Ac4Bi3Po (Pm-3m, no. 221), point defect H_i
functional: r2SCAN+rVV10
binding energy of a single interstitial H atom: 0.13 eV
ΔV on adding one H atom: 1.3 Å^3
Δμ_tot of the cell upon incorporation of a single H atom: 0.00 μ_B